rhombohedral Pt₄Au₃ (R3, no. 146); PET-OMAD-S (machine-learned potential); elastic constant C44: 31.12 GPa; Poisson's ratio (Hill average): 0.428; longitudinal speed of sound in a polycrystal: 3.590 km/s; transverse speed of sound in a polycrystal: 1.272 km/s; elastic Debye temperature: 171.6 K
Ta3Si5C8 (P3m1); PET-OMat-S (machine-learned potential); elastic constant C44: 64.36 GPa; Poisson's ratio (Hill average): 0.281; longitudinal speed of sound in a polycrystal: 6.928 km/s; transverse speed of sound in a polycrystal: 3.826 km/s; elastic Debye temperature: 555.3 K
rhombohedral YRhH₆ (R3̄m, no. 166); PET-OMat-S (machine-learned potential); elastic constant C44: 26.13 GPa; Poisson's ratio (Hill average): 0.260; longitudinal speed of sound in a polycrystal: 4.815 km/s; transverse speed of sound in a polycrystal: 2.742 km/s; elastic Debye temperature: 448.7 K
hexagonal WGe₂ (P6₂22, no. 180); PET-OMAD-S (machine-learned potential); elastic constant C44: 108.8 GPa; Poisson's ratio (Hill average): 0.255; longitudinal speed of sound in a polycrystal: 5.223 km/s; transverse speed of sound in a polycrystal: 2.994 km/s; elastic Debye temperature: 402.5 K